{"compound": "ZnInSbSe", "space_group": "R3m", "method": "QSGW", "minimum vertical gap Eg,dir in qsGW [eV]": 0.43}
{"compound": "AgZnGaTe3", "space_group": "Cm", "method": "QSGW", "minimum vertical gap Eg,dir in qsGW [eV]": 1.44}
{"compound": "Ca4N2S", "space_group": "Cmcm", "method": "QSGW", "minimum vertical gap Eg,dir in qsGW [eV]": 3.02}
{"compound": "half-Heusler ZrRhBi", "method": "QSGW", "minimum vertical gap Eg,dir in qsGW [eV]": 1.69}
{"compound": "NaInTe2", "space_group": "I4/mcm", "method": "QSGW", "minimum vertical gap Eg,dir in qsGW [eV]": 2.19}
{"compound": "antifluorite magnesium germanide", "space_group": "Fm-3m", "method": "QSGW", "minimum vertical gap Eg,dir in qsGW [eV]": 2.04, "measured": "smallest direct gap = 1.64 eV"}